DFT results

| compound | symmetry | case | method | a-axis length [Å] | length of lattice vector c [Å] | ρ [g/cc] | mean nearest-neighbour distance [Å] | shortest bond length from Ba to its first coordination sphere [Å] | longest center-to-vertex distance in the Ba coordination polyhedron [Å] | measured |
|---|---|---|---|---|---|---|---|---|---|---|
| NiAs-type BaO | P63/mmc, #194 | (0001)-plane biaxial strain: -0.5% | PBE | 3.793 | 6.653 | 6.144 | 2.750 | 2.750 | 2.750 | unstrained BaO (cubic, Fm-3m): density = 5.992 g/cm³ (single crystal, 298 K) |